First-principles data

Crystal	Symmetry	Case	Method	Remark	Result	lab value
thortveitite-type In2Ge2O7	C2/m	Mo substituting for In, 1 in 6	PBEsol	-	computed largest energy gap near the Fermi level 2.194 eV; computed energy gap between occupied and unoccupied states 0.000 eV	undoped In2Ge2O7 (C2/m): band gap = 4.43 eV
Co₃FeSi₂	#12	-	r2SCAN	doubtful	net magnetic moment μ 1.17 μB/atom	-